PtSnTaS<sub>6</sub> (P3m1), under an applied pressure of 1 GPa by rev-vdW-DF2 => volume 19.8 Å^3/atom